clean Co(0001), surface Co atom (bonded to 9 Co, and to Cl of the adsorbate; 0.1 Å above the adsorbate-free surface's top heavy atom; one of 6 alike) beside reacted AlCl3 (split into AlCl (on Co) and 2 × Cl (on Co)), coverage 1.19 per nm² by r²SCAN+rVV10 (remark: other products may be lower) => smallest bonded Co–Co distance 2.41 Å, Co-Co bond length (max) 2.56 Å, interatomic distance of the Co-Cl bond (substrate to adsorbate) 2.33 Å
gaseous Si(NH2)(OMe)⁻, doublet, anion of: amido(methoxo)silicon by ωB97X-D3(BJ) (remark: more diffuse functions might bind the anion more; the ion is at best metastable) => Hirshfeld charge q(Si) -0.32 e, total Hirshfeld charge of the coordinated NH2 group -0.28 e, Hirshfeld fragment charge of CH3O -0.39 e, integrated spin density on the Si atom (Hirshfeld partitioning) 0.81, Hirshfeld spin population on the NH2 ligand 0.08, Hirshfeld spin population on the methoxy ligand 0.12
SiC [F-43m], slip by 1/2[110] on (001), between atomic planes 1.09 Å apart by DFT-r2SCAN (remark: not checked against measurements) => unstable SFE with out-of-plane relaxation only 7641 mJ/m², fractional slip displacement at the energy maximum, relaxed only along the plane normal 0.5, ideal shear strength (atoms relaxed only normal to the slip plane) 84.20 GPa
the aqueous cleavage of the Si-Sn bond of SiH3-SnH3 (a cluster model of SiGeSn) by OH⁻, 3 further explicit waters, etchant at 1 mol/L, associative path by r²SCAN-D4/SMD//B3LYP-D4 (remark: this method missed its lab check) => maximum Gibbs energy rise from the reactants or any minimum to a later transition state at 25 °C 51.3 kJ/mol, log10 of the pseudo-first-order Eyring rate constant per bond in s⁻¹ at 25 °C and 1 mol/L etchant 3.8